DFT results

With DFT-HSE06, we obtain for a Si vacancy near the Si3N4/Si(001) interface (5.4 Å into the Si from interface 1, at a site bonded to 4 Si) (remark: one site in one model; one charge is only metastable; this method missed its lab check) a defect level for the vertical transition from charge +1 to 0, measured from the silicon valence band edge of 0.24 eV, an E_relax after vertical transition (+1 → 0) of 0.37 eV and a mass-weighted structural difference between the equilibrium geometries in charge states +1 and 0 of 5.0 amu^½ Å.
Calculations on the elementary step CCCH2CH2CH(O)CO* + * → CCCH2CH2CHO* + CO* on Ir(100) with harmonic transition-state theory on rev-vdW-DF2 (remark: this method missed its lab check on barriers) yield a log10(k1/s⁻¹), forward step, T = 200 °C of 8.0, a log10(k1/s⁻¹), forward step, T = 300 °C of 9.1, a log10(k1/s⁻¹), forward step, T = 400 °C of 9.8 and a log10 of the reverse rate constant in s⁻¹ at 300 °C, per site at unit coverages of -2.6.
Calculations on (Zn, Ti) co-doped layered hexagonal GaN with 8.33% Zn and 8.33% Ti on the cation sites, layers held flat (clamped to the wurtzite phase's (0001) plane at +2% biaxial strain, one quasi-random Ga40Zn4Ti4N48 cell) with r²SCAN+rVV10 yield an average effective coordination number of N of 3.3 and an average bond length lav of N of 1.905 Å.
With r²SCAN with HSE06 band edges, we obtain for the point defect Bi_Ti in rhombohedral BaTiO3 (R3m) (with the pure elements as reservoirs) (remark: not checked against measurements) a defect formation enthalpy with the Fermi energy at midgap of 7.78 eV and a ground-state defect charge for EF − EV = Eg/2 of 1 e.